Simulation summary

| Crystal | Symmetry | System | Functional | Remark | Result |
|---|---|---|---|---|---|
| Al2As5Ga4P | Pmm2 | - | PET-MAD-S 1.6 (machine-learned potential) | - | bulk modulus 68 GPa |
| Pt2RuZn | P4/mmm | - | PET-MAD-S 1.6 (machine-learned potential) | without LO-TO splitting | highest zone-center phonon 205 cm-1 |
| GeS3Sn | R-3 | - | rVV10 | - | elastic constant C33 27.90 GPa; elastic constant C44 19.93 GPa; Poisson's ratio (Hill average) 0.312 |
| Sc4Zr2Pd5Pt | C2/m | - | GGA-PBEsol | - | volume 18.3 Å³/atom |
| GeTi5 | Cmmm | - | GGA-PBEsol | - | density of states within about 0.2 eV of the Fermi level 1.169 states/eV per atom |
| CuSi2P3 | Imm2 | at 6 GPa | HSE | - | theoretical band gap 0.20 eV |
| Cu2GaGeLa2 | P-6m2 | - | SG4 | - | volume 21.5 Å³/atom |
| AgCaO4P | I-4 | - | r²SCAN | - | static dielectric constant 6.6 |
| AgSn4 | Ccce | - | mBEEF | - | formation energy 0.06 eV/atom |
| TiIrRhIn | I-4m2 | +1% biaxial strain in the (001) plane | HSE | - | density of states within about 0.2 eV of the Fermi level 0.230 states/eV per atom; mean Fermi velocity 7.616 10⁵ m/s; energy relative to the unstrained cell 3.022 meV/atom; mean in-plane stress, positive in tension 3.003 GPa |
| Cu2S2Se2SnZn | Fmm2 | - | M06-HF | - | theoretical smallest direct gap 6.333 eV |
| AsAu2PSr2 | P-6m2 | - | LDA (VWN) | - | theoretical band gap 0.00 eV |